Task: estimate the HSE06 hybrid DFT result for Cd3Hg2S5 (Imm2) (-0.75% biaxial strain in the (001) plane).
Answer: longest S bond length in the first coordination shell 2.563 angstrom and strain component in the direction normal to (001) 1.074 %

Task: estimate the HSE06 hybrid DFT result for SrPb2SnTe3S (Pm) (-1% uniaxial strain along [100]).
Answer: longest S bond length in the first coordination shell 3.064 angstrom and ⟨ε_⊥⟩ 0.315 %

Task: estimate the rev-vdW-DF2 result for SnMoS4 (Pmma).
Answer: longest S bond length in the first coordination shell 2.693 angstrom

Task: estimate the r2SCAN meta-GGA result for Sc3SiS2 (Immm) (+1% biaxial strain in the (001) plane).
Answer: longest S bond length in the first coordination shell 2.677 angstrom and strain component in the direction normal to (001) -0.585 %

Task: estimate the r2SCAN meta-GGA result for Cu2GeS3 (copper germanium sulphide) (Imm2) (at 5 GPa).
Answer: longest S bond length in the first coordination shell 2.317 angstrom and ΔV/V -5.212 %

Q: What does r²SCAN+D3(BJ) give for orpiment (arsenious sulfide) (-1.2% uniaxial strain along [001])?
A: The longest S bond length in the first coordination shell is 2.291 angstrom and the ⟨ε_⊥⟩ is 0.537 %.

Task: estimate the r²SCAN+D3(BJ) result for C3H20N4S10 (Fmm2).
Answer: longest S bond length in the first coordination shell 1.727 angstrom

Q: What does HSE06+D3 give for PS3F (Pc) (+1.2% biaxial strain in the (100) plane)?
A: The longest S bond length in the first coordination shell is 2.114 angstrom.

Q: What does r²SCAN+D3(BJ) give for Ta5S8 (C2/m) (at 3 GPa)?
A: The longest S bond length in the first coordination shell is 2.521 angstrom and the ΔV/V is -3.440 %.

Task: estimate the HSE06+D3 result for HfTiS3Se (Pm) (+1% biaxial strain in the (100) plane).
Answer: longest S bond length in the first coordination shell 2.526 angstrom and strain component in the direction normal to (100) -0.388 %

Task: estimate the HSE06+D3 result for TeSO4 (C2/c) (at 8 GPa).
Answer: longest S bond length in the first coordination shell 1.443 angstrom and ΔV/V -30.19 %

Q: What does r²SCAN+D3(BJ) give for C3H3BrN2S3 (P21/m) (-0.5% biaxial strain in the (001) plane)?
A: The longest S bond length in the first coordination shell is 1.801 angstrom.